First-principles data

* thermal ALD of Ru on Ru(0001) from RuOF4, then H2, doses: 10 Pa for 2 s then 100 Pa for 10 s, with 5 s purges: a mean-field microkinetic model on r²SCAN+rVV10//rev-vdW-DF2 (worse than guessing on published processes) (remark: this model missed its lab check; no growth of Ru; that may be false, as this functional puts deposition too far uphill; a gap in growth may be false, as a full layer can jam in the model) net Ru growth per cycle (300 °C) 0.035 atoms/nm²